Simulation summary

* KNbPdTe3 (P21/m): r2SCAN+rVV10 formation energy -0.72 eV per atom